{"formula": "OTe₂Ti₂Tl", "sg": "P4/mmm", "xc": "r2SCAN", "formation energy [eV/atom]": -1.40}
{"formula": "tungsten sulfoselenide (WSeS)", "sg": "P3̄m1", "xc": "r²SCAN+rVV10", "formation energy [eV/atom]": -0.75}
{"formula": "niobium disulfide (NbS₂)", "sg": "P6̄2c", "xc": "r²SCAN+rVV10", "formation energy [eV/atom]": -1.21, "experiment": "NbS2 (phase not stated): formation enthalpy -356 kJ/mol (298.15 K)"}
{"formula": "K2BiNbO6", "sg": "R3", "xc": "r2SCAN", "formation energy [eV/atom]": -1.98}
{"formula": "P₃Pt₂Sb", "sg": "P2₁", "xc": "r²SCAN+rVV10", "formation energy [eV/atom]": -0.61}
{"formula": "Ca₁₆O₄₈TeTi₁₅", "sg": "P1", "xc": "r²SCANh", "formation energy [eV/atom]": -3.36}
{"formula": "P-phase sodium niobate", "sg": "Pbcm", "xc": "r2SCAN", "formation energy [eV/atom]": -2.74, "experiment": "formation enthalpy -1325 kJ/mol, or -2.747 eV/atom (rhombic, 298 K)"}
{"formula": "BiAs3O6", "sg": "Pc", "xc": "HSE06", "formation energy [eV/atom]": -1.20}
{"formula": "AlGaO₆Sc₂", "sg": "P2₁/c", "xc": "r2SCAN", "formation energy [eV/atom]": -3.24}
{"formula": "AsSSi", "sg": "Pnna", "xc": "HSE06+D3", "formation energy [eV/atom]": -0.40}
{"formula": "La3Al2B3O12", "sg": "Ia-3d", "xc": "r2SCAN", "formation energy [eV/atom]": -3.02}
{"formula": "N₆Sn₂Zr₇", "sg": "R3̄m", "xc": "r2SCAN", "formation energy [eV/atom]": -1.59}